Simulation summary

Crystal, Symmetry, Functional, Result
tetragonal lanthanum copper nitride (La3CuN), P4/mbm, r²SCAN+rVV10, unscreened plasma energy of free electrons 3.23 eV; least unscreened plasma energy over polarisations 2.75 eV; lowest plasmon 6.82 eV; plasmonic quality −ε1/ε2 at 633 nm 0.41; sunlight absorbed by an opaque piece 43 %; daylight through a 10 nm film 38 %
rhombohedral Ge2Se3, R-3m, r²SCAN+rVV10, unscreened plasma energy of free electrons 3.82 eV; least unscreened plasma energy over polarisations 2.77 eV; lowest plasmon 1.36 eV; width of clear window above plasmon 0.00 eV; sunlight absorbed by an opaque piece 56 %; daylight through a 10 nm film 35 %
rhombohedral ordered Hf0.25Zr0.75Mo2, R3m, r²SCAN, unscreened plasma energy of free electrons 5.02 eV; least unscreened plasma energy over polarisations 4.92 eV; lowest plasmon 10.44 eV; sunlight absorbed by an opaque piece 36 %; daylight through a 10 nm film 11 %; width of hyperbolic range 0.00 eV
monoclinic intermetallic ZnIn2Ga6, P2/m, r²SCAN, unscreened plasma energy of free electrons 8.21 eV; least unscreened plasma energy over polarisations 7.79 eV; lowest plasmon 12.93 eV; plasmonic quality −ε1/ε2 at 633 nm 1.5; sunlight absorbed by an opaque piece 13 %; daylight through a 10 nm film 10 %